V$_{3}$Zn$_{2}$N (P4$_{1}$32) by r2SCAN => root-mean-square Fermi velocity 1.80 10⁵ m/s, plasma frequency along a 1.44 eV, plasma frequency along b 1.44 eV, plasma frequency along c 1.44 eV
AgCd$_{3}$ (Pmmn) by r2SCAN => root-mean-square Fermi velocity 14.49 10⁵ m/s, plasma frequency along a 8.04 eV, plasma frequency along b 8.28 eV, plasma frequency along c 7.83 eV
A15 Mo$_{3}$Ge (Pm$\bar{3}$n) by r2SCAN => root-mean-square Fermi velocity 6.32 10⁵ m/s, plasma frequency along a 5.77 eV, plasma frequency along b 5.77 eV, plasma frequency along c 5.77 eV
Sn3Te4 (R-3m) by r2SCAN => root-mean-square Fermi velocity 5.35 10⁵ m/s, plasma frequency along a 3.28 eV, plasma frequency along b 3.28 eV, plasma frequency along c 4.01 eV
YAu (Cmcm) by r2SCAN => root-mean-square Fermi velocity 4.36 10⁵ m/s, plasma frequency along a 4.11 eV, plasma frequency along b 3.45 eV, plasma frequency along c 3.78 eV
AcB$_{4}$ (P4/mbm) by r2SCAN => root-mean-square Fermi velocity 5.57 10⁵ m/s, plasma frequency along a 2.36 eV, plasma frequency along b 2.36 eV, plasma frequency along c 3.26 eV
Mg$_{5}$Cu$_{12}$Al$_{12}$ (I$\bar{4}$3m) by r2SCAN => root-mean-square Fermi velocity 5.09 10⁵ m/s, plasma frequency along a 3.88 eV, plasma frequency along b 3.88 eV, plasma frequency along c 3.88 eV
SrRhGeH (P4/mmm) by r2SCAN => root-mean-square Fermi velocity 4.81 10⁵ m/s, ratio of the middle to the lowest plasma frequency 5.8
Sc$_{2}$AsS (I4$_{1}$/amd) by r2SCAN => root-mean-square Fermi velocity 6.61 10⁵ m/s, plasma frequency along a 4.89 eV, plasma frequency along b 4.89 eV, plasma frequency along c 4.51 eV
BaNi3Ge2 (P63/mmc) by r2SCAN => root-mean-square Fermi velocity 4.92 10⁵ m/s, ratio of the middle to the lowest plasma frequency 2.9
Y2Au6Cd (Immm) by r2SCAN => root-mean-square Fermi velocity 7.09 10⁵ m/s, plasma frequency along a 3.80 eV, plasma frequency along b 4.83 eV, plasma frequency along c 5.26 eV
VNiH$_{3}$ (Cmcm) by r2SCAN => root-mean-square Fermi velocity 1.47 10⁵ m/s, plasma frequency along a 1.91 eV, plasma frequency along b 1.90 eV, plasma frequency along c 1.59 eV
IrAl$_{4}$ (C2/m) by r2SCAN => root-mean-square Fermi velocity 6.73 10⁵ m/s, plasma frequency along a 3.83 eV, plasma frequency along b 5.60 eV, plasma frequency along c 3.69 eV
ScHfTi (P$\bar{6}$m2) by r2SCAN => root-mean-square Fermi velocity 2.46 10⁵ m/s, plasma frequency along a 2.27 eV, plasma frequency along b 2.27 eV, plasma frequency along c 3.31 eV
Hg$_{4}$Sn$_{3}$ (R$\bar{3}$m) by r2SCAN => root-mean-square Fermi velocity 12.28 10⁵ m/s, plasma frequency along a 8.38 eV, plasma frequency along b 8.38 eV, plasma frequency along c 7.55 eV
TiNbS3 (P3m1) by r2SCAN => root-mean-square Fermi velocity 2.56 10⁵ m/s, plasma frequency along a 1.72 eV, plasma frequency along b 1.72 eV, plasma frequency along c 0.59 eV
Tm$_{5}$AsS$_{5}$ (C2/m) by r2SCAN => root-mean-square Fermi velocity 7.65 10⁵ m/s, ratio of the middle to the lowest plasma frequency 1.2
Li2CuGe (F-43m) by r2SCAN => root-mean-square Fermi velocity 9.75 10⁵ m/s, plasma frequency along a 7.00 eV, plasma frequency along b 7.00 eV, plasma frequency along c 7.00 eV
ScB$_{4}$ (P4/mbm) by r2SCAN => root-mean-square Fermi velocity 5.78 10⁵ m/s, plasma frequency along a 2.77 eV, plasma frequency along b 2.77 eV, plasma frequency along c 4.08 eV
Ge$_{3}$AsO$_{8}$ (Immm) by r2SCAN => root-mean-square Fermi velocity 3.87 10⁵ m/s, plasma frequency along a 3.64 eV, plasma frequency along b 1.51 eV, plasma frequency along c 2.27 eV
Pt$_{2}$Te (P6$_{3}$/mmc) by r2SCAN => root-mean-square Fermi velocity 7.55 10⁵ m/s, plasma frequency along a 5.60 eV, plasma frequency along b 5.60 eV, plasma frequency along c 7.00 eV
Ba$_{2}$BiCdO$_{6}$ (Fm$\bar{3}$m) by r2SCAN => root-mean-square Fermi velocity 3.70 10⁵ m/s, plasma frequency along a 2.71 eV, plasma frequency along b 2.71 eV, plasma frequency along c 2.71 eV
1T-SiTe2 (P-3m1) by r2SCAN => root-mean-square Fermi velocity 5.10 10⁵ m/s, plasma frequency along a 4.08 eV, plasma frequency along b 4.08 eV, plasma frequency along c 2.09 eV
tetragonal TaRu by r2SCAN => root-mean-square Fermi velocity 5.61 10⁵ m/s